Computed values

r²SCAN run on AuIn (No. 194) finished: K_0 = 86 GPa
EAM (force field) run on Co2PdNi3 (No. 156) finished: K_0 = 170 GPa
PET-OMat-S (machine-learned potential) run on Fe3Co3Pt2 (No. 25), 1 + 1 superlattice finished: K_0 = 194 GPa
r²SCAN run on CoInSn (P4/nbm), 2 + 2 superlattice finished: K_0 = 96 GPa
PET-MAD-S 1.6 (machine-learned potential) run on ScTaIr2Sb2 (No. 31) finished: K_0 = 138 GPa
SevenNet-l3i5 (machine-learned potential) run on Zr4TaWAu2 (Pmma), 2 + 2 superlattice finished: K_0 = 130 GPa
r²SCAN run on Yb2PdPtSb2 (No. 115), 1 + 1 superlattice finished: K_0 = 89 GPa
r²SCAN run on Cd4CoCu3 (No. 123) (remark: doubtful) finished: K_0 = 100 GPa
PET-MAD-S 1.6 (machine-learned potential) run on Ti2Cu3Ag3 (P21/m), 2 + 2 superlattice finished: K_0 = 119 GPa
EAM (force field) run on Fe2Pd4CuAg (No. 123), 1 + 1 superlattice finished: K_0 = 159 GPa
PBEsol run on SrO (strontium monoxide) (No. 194) finished: K_0 = 90 GPa; vs experimental value: SrO (rock salt, Fm-3m): bulk modulus 86.16 GPa (single crystal, 298 K, isothermal, ultrasonic pulse)
PET-MAD-S 1.6 (machine-learned potential) run on ordered Pd3Se0.5S0.5 (No. 38), 1 + 1 superlattice finished: K_0 = 109 GPa
HSEsol run on LaCoInGaBi (No. 47), 1 + 1 superlattice finished: K_0 = 78 GPa
SevenNet-0 (machine-learned potential) run on Nb2V2CrMoAl2 (No. 6), 1 + 1 superlattice finished: K_0 = 179 GPa
PET-OMat-S (machine-learned potential) run on YInN (No. 156), 2 + 2 superlattice finished: K_0 = 84 GPa
MACE-MPA-0 (machine-learned potential) run on ScInO3 (R3c) finished: K_0 = 162 GPa
PET-OMAD-S (machine-learned potential) run on VWIr4 (No. 13), 2 + 2 superlattice finished: K_0 = 315 GPa
PBEsol run on Sr4AgAuO4F2 (C2/m) finished: K_0 = 58 GPa
PBEsol run on Ta3W3Au2 (No. 155), 1 + 1 superlattice finished: K_0 = 250 GPa
EAM (force field) run on hcp gold (No. 194) finished: K_0 = 166 GPa; vs experimental value: Au (fcc, Fm-3m): bulk modulus 180 GPa
MACE-MPA-0 (machine-learned potential) run on Pd3AuIn (C2/c) finished: K_0 = 132 GPa
SevenNet-0 (machine-learned potential) run on Ca2Ni3CuSi2 (No. 156) finished: K_0 = 64 GPa
Stillinger-Weber (force field) run on Zn2Cd2SSeTe2 (No. 5), 1 + 1 superlattice finished: K_0 = 62 GPa
MACE-MPA-0 (machine-learned potential) run on ordered Ba0.5Sr0.5O2 (No. 12), 1 + 1 superlattice finished: K_0 = 81 GPa
PET-OMat-S (machine-learned potential) run on Ba2Cu2AsSb (No. 51) finished: K_0 = 49 GPa
MACE-MPA-0 (machine-learned potential) run on ZrNbFe (P4/mmm), 1 + 1 superlattice finished: K_0 = 145 GPa
PET-OMAD-S+D3(BJ) (machine-learned potential) run on CsK2Au3As2 (R-3m) finished: K_0 = 34 GPa
r²SCAN run on ZrVPt4Ga2 (No. 187), 1 + 1 superlattice finished: K_0 = 202 GPa
PET-OMat-S (machine-learned potential) run on Au3GaTe2Se2 (No. 8), 2 + 2 superlattice finished: K_0 = 57 GPa
MACE-MPA-0 (machine-learned potential) run on CuNiZn2Ge (No. 13), 2 + 2 superlattice finished: K_0 = 102 GPa
PET-OMat-S (machine-learned potential) run on USi2 (I41/amd) finished: K_0 = 123 GPa
PET-OMAD-S (machine-learned potential) run on HfNbCSe (No. 187) finished: K_0 = 172 GPa